NpSi in P2_1/m by PBEsol (remark: doubtful: this method may have relaxed the cell to another structure than the given one) => lattice constant a 4.821 Å, lattice constant b 3.584 Å, lattice constant c 8.589 Å, density 11.86 g/cm³, mean distance to the nearest neighbour 2.632 Å, shortest distance from Np to its first shell of neighbours 2.842 Å